Calculated properties

r2SCAN meta-GGA predicts that orthorhombic lithium triniobate [Cmcm] (remark: elastically unstable) has an elastic constant (C11) of 225 GPa, an elastic constant (C12) of 54.0 GPa, an elastic constant (C13) of 60.9 GPa, an elastic constant (C22) of 143 GPa, an elastic constant (C23) of 89.3 GPa and an elastic constant (C33) of 170 GPa.